DFT results

Calculations on Cs5ClF4 (C2/m) with r2SCAN+rVV10 shifted to the HSE06 gap yield a photon energy hν at the 1 per micron onset of direct absorption of 6.85 eV, a calculated absorption onset relative to the band gap of 0.17 eV, a photon energy hν at the 10 per micron onset of direct absorption of 7.54 eV, an absorption coefficient at 589 nm from direct transitions of 0.00 per μm and a theoretical maximum power conversion efficiency of a 0.5 μm thick solar cell from direct absorption of 0.0 %.
With r2SCAN shifted to the HSE06 gap, we obtain for CuSeF6 (P-1) a photon energy hν at the 1 per micron onset of direct absorption of 3.23 eV, a calculated absorption onset relative to the band gap of 0.36 eV, a photon energy hν at the 10 per micron onset of direct absorption of 3.29 eV, an absorption coefficient at 589 nm from direct transitions of 0.00 per μm and a theoretical maximum power conversion efficiency of a 0.5 μm thick solar cell from direct absorption of 2.3 %.